[CrO<sub>2</sub>(OH)<sub>2</sub>] dissolved in water, tetrahedral, singlet by B3LYP-D4/C-PCM with no outer waters -> bond length from Cr to oxo 1.567 Å, bond length from Cr to hydroxide 1.745 Å